DFT results

* GaAs, pair made of Se on the As site and N on the As site, Cs-symmetric defect, net charge +1: PBEsol at r²SCAN's lattice average N–Ga bond length (4 bonds of the defect N, 64-site supercell, single k-point) 2.070 Å